Q: What does DFT-r2SCAN give for the (1 1 0) CdSiBi2 surface (I-42d, No. 122) (9.2 Å thick layer)?
A: The surface energy γ is 0.38 J/m².

Task: estimate the DFT-PBE result for the (1 0 0) SnPb4S5 surface (I4/mmm, No. 139) (4.2 Å thick layer).
Answer: surface energy γ 0.16 J/m²

Q: What does MACE-MPA-0 (machine-learned potential) give for the (1 1 0) gamma-CuBr surface (6.1 Å thick layer)?
A: The surface energy γ is -0.02 J/m².

Task: estimate the DFT-PBE result for the (11-20) MoW2N3 surface (P-6m2, No. 187) (4.3 Å thick layer) (remark: doubtful: it includes the strain energy of another functional's geometry).
Answer: surface energy γ 2.08 J/m²

Q: What does SevenNet-0 (machine-learned potential) give for the (1 0 0) InAu3 surface (Pmmn, No. 59) (7.1 Å thick layer)?
A: The surface energy γ is 0.45 J/m².

Q: What does MACE-MPA-0 (machine-learned potential) give for the (1 1 0) RuO2 surface (I4_1/amd, No. 141) (5.4 Å thick layer)?
A: The surface energy γ is 1.19 J/m².

Task: estimate the DFT-PBE result for the (1 1 0) chalcopyrite MgSiP2 surface (12.2 Å thick layer).
Answer: surface energy γ 0.78 J/m²

Q: What does PET-OMAD-S (machine-learned potential) give for the (0 0 1) surface plane of wulfenite (MoPbO4) (I4_1/a, No. 88) (15.4 Å thick layer)?
A: The surface energy γ is 0.27 J/m².

Q: What does DFT-PBE give for the (100) surface of Mg4ZnS5 (C2/m) (15.9 Å film)?
A: The surface energy γ is 1.08 J/m².

Q: What does DFT-PBEsol give for the (110) surface of Heusler VMn2Al (Fm-3m) (6.1 Å film) (remark: doubtful)?
A: The surface energy γ is 2.76 J/m².

Q: What does DFT-PBE give for the (11-20) CsSbF6 surface (R-3, No. 148) (7.6 Å thick layer) (remark: doubtful: it includes the strain energy of another functional's geometry)?
A: The surface energy γ is 0.05 J/m².

Q: What does SevenNet-l3i5+D3(BJ) (machine-learned potential) give for the (0 0 1) MgO surface (8.3 Å thick layer)?
A: The surface energy γ is 1.34 J/m².
In experiments on it, the surface energy is 1.2 J/m² ((001) face, extrapolated to 0 K, cleavage or contact angle).

Task: estimate the DFT (LDA) result for the (001) surface of NaAsF6 (Fm-3m) (8.1 Å film) (remark: doubtful: it includes the strain energy of another functional's geometry).
Answer: surface energy γ 0.14 J/m²

Task: estimate the DFT (LDA) result for the (11-20) surface of TaPbS2 (P63/mmc) (4.9 Å film).
Answer: surface energy γ 1.30 J/m²

Q: What does PET-OMat-S (machine-learned potential) give for the (1 0 0) orthorhombic PtSi surface (11.2 Å thick layer)?
A: The surface energy γ is 1.32 J/m².

Q: What does DFT (LDA) give for the (11-20) Hg2La surface (P6/mmm, No. 191) (7.5 Å thick layer)?
A: The surface energy γ is 1.13 J/m².